Simulation summary

Formula, Case, Theory, Remark, Bader atomic charge q(O) in the electronic ground state [e], "O Bader charge (core-hole state, incl. hole charge) [e]", Range (max − min) of O 1s shifts over like atoms in the initial-state approximation [eV]
bare m-HfO2(001) surface, "surface O atom (bonded to 2 Hf, and to Si of the adsorbate; 0.1 Å below the adsorbate-free surface's top heavy atom; one of 2 alike) beside reacted trisilylamine (split into H8NSi3 (on Hf and O) and H (on Hf)), adsorbed at an areal density of 0.95/nm²", r2SCAN on r2SCAN+rVV10 geometries, "the surface is metastable, as it has a lower form; other products may be lower", -1.48, -0.89, 0.06